First-principles data

saddle point for the gas-phase MoO₂Br₂ + SiCl(CH₃)₃ → MoO₂BrCl + SiBr(CH₃)₃ ligand-exchange reaction, singlet pathway by ωB97X-D3(BJ) → d(Mo–Br) of the breaking bond 2.57 Å, Mo-Br Mayer bond order (breaking bond) 0.69, d(Si–Cl) of the breaking bond 2.49 Å, Si-Cl Mayer bond order (breaking bond) 0.48, forming Mo–Cl bond length 2.48 Å, forming-bond Mo-Cl Mayer BO 0.62
wurtzite GaN (P63mc), Al on Ga's site next to Cd on Ga's site, charge 0, spin 1/2, about Cs symmetry, nucleus: Ga with 4 N at 1.93 to 1.95 Å, 1.94 Å from the atom with the most spin, mean of 2 alike by PBEsol on HSE06 geometries (remark: the isotropic part lacks core polarization) → ⁶⁹Ga isotropic hyperfine coupling -47.0 MHz, Ga-69 dipolar hyperfine constant A_dip (A∥ = A_iso + 2A_dip) 1.89 MHz
reaction SiH₂Cl₂* → SiHCl₂* + H* on Si-terminated PtSi(011) (axes b < a < c) precovered with 17.7 Pt per nm², A = 1.58 nm² by r²SCAN+rVV10//rev-vdW-DF2 (remark: the same calculation in rev-vdW-DF2 missed its lab check on clean surfaces' barriers; it binds differently on the clean surface) → transition-state energy relative to that on the clean surface, both referenced to the gas phase -0.70 eV
a Si dangling bond (backed by three O) with added NH2 near the interface of SiO2 on Si0.75Ge0.25(001) strained to Si, 3.6 Å into the amorphous SiO2 from interface 2 by HISS (remark: one site in one model; the site was built around H, so may be tight; a lower structure may be missing; not checked against measurements) → Eb (positive if bound) relative to an isolated NH₂ radical at fixed charge 0 5.08 eV, binding energy relative to the gas-phase NH₂ radical (positive when bound), Fermi energy at the VBM of Si₀.₇₅Ge₀.₂₅ 5.07 eV, ΔEb (positive if bound) vs. free •NH₂, EF = (E_VBM + E_CBM)/2 of Si₀.₇₅Ge₀.₂₅ 5.08 eV, energy released on binding a free NH₂ radical, EF at the CBM of Si₀.₇₅Ge₀.₂₅ 5.08 eV
gaseous dimethyl disulfide (Me2S2), S atom (bonded to C and S; one of 2 alike), isolated-molecule calculation by all-electron r²SCAN ΔSCF on r²SCAN+rVV10 geometries → S 2p3/2 XPS peak shift in binding energy, referenced to S with 2 bonded H neighbours in H₂S vapour -0.97 eV
amorphous indium-zinc oxide (5:1 In:Zn), In atom (bonded to 6 O; 3.81 Å from the defect) at an O vacancy holding one H (charge +1; as H on metal; the missing O was bonded to 2 In and 2 Zn; nearest metals Zn at 1.9 Å, In at 2.2 Å, In at 2.3 Å, Zn at 2.7 Å and In at 3.8 Å) by r2SCAN meta-GGA (remark: not checked against measurements; a learned potential made the glass; without the cell's charged background, about 0.2 eV higher per unit of positive charge; with the core hole its sign may differ) → In 1s binding energy shift in the initial-state approximation, relative to the In mean in the pristine film 0.04 eV, initial-state In 1s core-level shift (CLS) from the same atom's binding energy in the pristine structure 0.04 eV
HfO₂/Si(001), Si atom (bonded to 1 H at 1.51 Å, 1 O at 1.65 Å and 2 Si at 2.39 to 2.42 Å; bonded to the added H; 0.1 Å into the Si from the interface) at an O vacancy with added 2 H (charge 0; at the interface) in a stack by r²SCAN ΔSCF on HSE06 geometries (remark: atoms' shifts narrowly missed their lab check; one small model of the interface; the frozen core made Si's shifts 12% too large in test molecules) → defect-induced shift in the Si 2p binding energy of the same atom -0.61 eV
a-SiO₂ surface, F surface density 4.1 nm⁻², ligand transfer F* + B(CH3)3 → CH3* + BF(CH3)2, which hands CH3 to a top Si atom (originally bonded to 3 O and 1 F), cell area 1.45 nm² by r²SCAN+rVV10 (remark: one patch of a glass that a learned potential made; the surface is metastable, as it has a lower form) → zero-point energy contribution to the activation energy from the adsorbed state 0.01 eV, ZPE correction to the transition-state energy (vs. separated reactants) 0.06 eV, ZPE correction to E_ads before reaction 0.05 eV, ΔZPE of reaction (separated reactants → separated products) 0.01 eV
the reaction MoOCl4* + H* → MoOCl3* + HCl* on Mo/Si-terminated tetragonal MoSi2(110) by harmonic transition-state theory on optB88-vdW//rev-vdW-DF2 (remark: the same calculation in rev-vdW-DF2 missed its lab check on barriers) → log10 of the forward rate coefficient in s⁻¹ per surface site at 200 °C, for unit coverages of the reactants -0.7, log10 of the forward rate coefficient in s⁻¹ per surface site at 300 °C, for unit coverages of the reactants 1.7, log10 of the forward rate coefficient in s⁻¹ per surface site at 400 °C, for unit coverages of the reactants 3.5, log10 of the site-normalized backward rate constant in s⁻¹ at unit coverages, 300 °C 5.8
5-cation-layer CeO₂(111) slab (fluorite, Fm-3m) in vacuum, with 5 adsorbed HF per face in a 51 Å² surface unit cell by one-shot HSE06 on r²SCAN+rVV10 orbitals and geometries (remark: not checked against measurements; some molecules are loosely bound and turn easily; sensitive to the arrangement of H; the k-mesh can miss a band edge) → E_vac − E_VBM averaged over both surfaces 8.60 eV
single In adatom supported on a MoTe₂ monolayer sheet by r²SCAN+rVV10 → nearest Te neighbor distance in the transition-state geometry of the most favorable hop 3.10 Å, height above the topmost atom of the clean surface at the saddle point of the lowest-barrier hop 2.45 Å, Bader charge in the transition state (TS) of the easiest hop 0.55 e, size of the adatom's Hirshfeld spin moment at the activated state of the easiest hop 0.05 Bohr magnetons
V_O + H near the interface of a-HfO₂ on a-Al₂O₃, 1.9 Å into the a-Al₂O₃ from interface 1 by HSE06 hybrid DFT (remark: one site in one model; not checked against measurements) → E_bind of H (isolated-atom reference, positive = stable against loss of the atom), same charge +1 with and without the atom 3.87 eV, binding energy of H relative to a free H atom (positive if bound), Fermi level at the CBM of amorphous HfO₂ 1.77 eV